Simulation summary

PET-OMAD-S (machine-learned potential) gives Ti2Te3 (C2/m) an average volume per atom of 23.4 Å³ per atom.